First-principles data

Task: estimate the DFT-HSE06 result for N3≡Ga• + OH near the polar-face SiO₂/Al₀.₂₅Ga₀.₇₅N interface (0.6 Å deep in Al₀.₂₅Ga₀.₇₅N, measured from interface 1, its cation face (0001) adjoining SiO₂) (remark: one site in one model; the site was built around H, so may be tight; a lower structure may be missing; the passivant also bonds to other atoms; not checked against measurements).
Answer: binding energy (positive if bound) relative to a free OH radical, charge 0 before and after 4.62 eV, Eb(OH) relative to the isolated OH radical, Eb > 0 if bound, EF = EV of Al₀.₂₅Ga₀.₇₅N 1.70 eV, passivation energy relative to a free OH radical (positive for binding), mid-gap Fermi level in Al₀.₂₅Ga₀.₇₅N 3.40 eV and binding energy relative to the gas-phase OH radical (positive when bound), Fermi energy at the CBM of Al₀.₂₅Ga₀.₇₅N 4.62 eV

Q: What does DFT-r2SCAN give for OH-decorated Si dangling bond with three Si back-bonds near the Al₂O₃/Si(001) interface (in the silicon layer, 0.6 Å away from interface 2 with Al₂O₃, bottom (001) face) (remark: one site in one model; the site was built around H, so may be tight; a lower structure may be missing; its depth differs with its charge; not checked against measurements)?
A: The binding energy (positive if bound) relative to a free OH radical, charge 0 before and after is 4.93 eV, the OH dissociation energy to the free OH radical, Fermi level at the valence-band edge of silicon is 4.93 eV, the E_bind (gas-phase OH radical reference, >0 = bound), EF at midgap of Si is 4.93 eV and the energy released on binding a free OH radical, Fermi level at the conduction band minimum of Si is 4.67 eV.

Q: What does DFT-HSE06 give for a Ge dangling bond (backed by two Si and one Ge) with added OH near the interface of SiO2 on relaxed Si0.5Ge0.5(001) (distance from interface 1 into the Si₀.₅Ge₀.₅: 1.4 Å) (remark: one site in one model; the site was built around H, so may be tight; a lower structure may be missing; its depth differs with its charge; not checked against measurements)?
A: The binding energy (positive if bound) relative to a free OH radical, charge 0 before and after is 3.41 eV, the Eb(OH) relative to the isolated OH radical, Eb > 0 if bound, EF = EV of Si₀.₅Ge₀.₅ is 3.38 eV, the passivation energy relative to a free OH radical (positive for binding), mid-gap Fermi level in Si₀.₅Ge₀.₅ is 3.41 eV and the binding energy relative to the gas-phase OH radical (positive when bound), Fermi energy at the CBM of Si₀.₅Ge₀.₅ is 3.09 eV.